DFT results

KRbSn2O3 [R-3m], neutral Rb vacancy, 28-atom cell, from the pure elements
functional: PBE
formation enthalpy: 2.44 eV

Li5 Sn2(0001) surface [R-3m], 19.8 Å film
functional: r²SCAN
WF: 3.60 eV

Heusler Ni2MnIn(110) surface, 6.4 Å film
functional: PW91
density of states within about 0.2 eV of the Fermi energy: 0.745 states/eV per atom
spin polarization around the Fermi energy: -20.91 %
maximum local spin moment: 3.729 μ_B

ordered Cs0.25K0.75Cl [Pm-3m], neutral K on the Cs site (KCs), 32-atom cell, from the pure elements
functional: SevenNet-l3i5 (machine-learned potential)
formation enthalpy: -0.29 eV

Y2AlSnGe2, (100) film, about 10 Å thick (on the ordered crystal's own axes), with Sc for the outermost Y
functional: PBE
WF: 3.58 eV

FeB-type TiSi [Pnma], (010) surface, 3.6 Å film
functional: PBE
WF: 4.26 eV

ordered Ta0.5Nb0.5VO5 [Pm]
functional: r²SCAN
remark: doubtful
harmonic average of the effective mass of holes over crystal directions: 3.575 mₑ

cubic antiperovskite Na3OCl
functional: HSE06
calculated maximum gap around the Fermi energy: 3.635 eV
calculated energy gap between occupied and unoccupied states: 3.635 eV

Au2 Ga2 In1 [P63/mmc], neutral Ga vacancy (VGa), 30-atom cell
functional: r²SCAN
average outward breathing displacement of the defect's nearest neighbours: 0.050 Å
maximum change in position of a host atom: 0.113 Å

ordered In0.5Ga0.5P0.5Sb0.5 [P3m1]
functional: PBE
density of states within about 0.4 eV of the Fermi energy: 0.177 states/eV per atom

Fe1 Si1(10-10) surface [P63/mmc], 7.2 Å film
functional: PBEsol
WF: 4.67 eV

ordered Si0.5Ge0.5 [Amm2], Co substituting for Si (CoSi) (next to 4 Ge), under -1.2% of biaxial strain in the (100) plane ({110} on the underlying cubic axes), 1 in 16
functional: PBE
remark: doubtful: the moment doesn't fit the electron count, so bands are partly filled on this k-mesh
net spin magnetic moment per cell: 0.667 μ_B
maximum local spin moment: 0.512 μ_B